Computed values

| formula | system | method | remark | Hf 4f7/2 binding energy (referenced to the vacuum level of the adsorbate-free surface, calibrated to one measured line) [eV] |
|---|---|---|---|---|
| fluorinated monoclinic HfO2(-111) with a surface F density of 18.3 × 10¹⁴ cm⁻² | surface Hf atom (bonded to 5 F and 3 O; 2.1 Å below the adsorbate-free surface's top heavy atom) beside reacted HfI4 (split into HfI3 (on F) and I (on Hf)), adsorbed at an areal density of 0.76/nm² | HSE06 ΔSCF on r2SCAN+rVV10 geometries | its lab check passed, but had no case like this; the surface is metastable, as it has a lower form; its calibration, in a metal, may not carry over; other products may be lower; less sure for a transition metal in a compound | 24.34 |